Calculated properties

Crystal, Symmetry, System, Functional, Remark, Formation energy with Fermi level in mid gap [eV]
TiCa2O4, Pnma, "Ca interstitial (Ca_i), defect formation energy minimized over growth conditions", r2SCAN with HSE06 band edges, further charges may be stable, -0.38
tetragonal TiMg2O4, -, "Nb substituting for Ti (NbTi), defect formation energy minimized over growth conditions", r2SCAN with HSE06 band edges, -, -1.08
KSnO(PO4), Pna21, "Al on Sn's site, site 4a at 0.25 0.75 0.8, in the growth that favours it most", r2SCAN with HSE06 band edges, -, 0.85
tetragonal LaOF, P4/nmm, "F vacancy (VF), defect formation energy minimized over growth conditions", r2SCAN with HSE06 band edges, further charges may be stable, -0.67
wolframite-type WMgO4, -, "Nb substituting for W (NbW), defect formation energy minimized over growth conditions", r2SCAN with HSE06 band edges, -, 0.55
scheelite ZrGeO4, -, "Zr-on-Ge antisite defect (ZrGe), defect formation energy minimized over growth conditions", r2SCAN with HSE06 band edges, further charges may be stable, 0.54
tetragonal zircon VBiO4, -, "vanadium-on-Bi antisite defect, defect formation energy minimized over growth conditions", r2SCAN with HSE06 band edges, -, 1.63
Pd2La2O5, P42/m, "Mn substituting for Pd (MnPd), defect formation energy minimized over growth conditions", r2SCAN with HSE06 band edges, -, 1.01
Ba3ScCO3F7, Cmcm, "Mg substituting for Sc (MgSc), defect formation energy minimized over growth conditions", r2SCAN with HSE06 band edges, -, -0.52
ordered Sc0.125Ga0.875N, Cm, "Zr substituting for Sc (ZrSc), defect formation energy minimized over growth conditions", r2SCAN with HSE06 band edges, further charges may be stable, -0.13
tetragonal perovskite TiBaO3, -, "La substituting for Ba (LaBa), defect formation energy minimized over growth conditions", r2SCAN with HSE06 band edges, "further charges may be stable; By its imaginary polar vibration the perfect crystal would distort at 0 K, and these numbers are for the undistorted form", -1.51
MgBa2B6O12, R-3, "La substituting for Ba (LaBa), defect formation energy minimized over growth conditions", r2SCAN with HSE06 band edges, -, 0.29